Ge4SeS3 (space group P-1), Bi on S's site, an ordered alloy, on the 2i site with 3 Ge neighbours at a mean 2.43 Å; DD-RSH-CAM; nearest-neighbour Bi–Ge distance, charge state +1: 2.76 Å; displacement of Bi from the lattice site in charge state +1: 0.08 Å; nearest-neighbour Bi–Ge distance, charge state 0: 2.75 Å; displacement of Bi from the lattice site in charge state 0: 0.19 Å; nearest-neighbour Bi–Ge distance, charge state -1: 2.75 Å; displacement of Bi from the lattice site in charge state -1: 0.30 Å